(010)-oriented PtNiCu₂ surface (#8), 4.0 Å thick / PET-OMat-S (machine-learned potential) / surface energy: 1.91 J m-2
(100)-oriented ordered Mg₀.₂Zn₀.₈S surface (#44), 3.8 Å thick / GGA-PBEsol / surface energy: 0.45 J m-2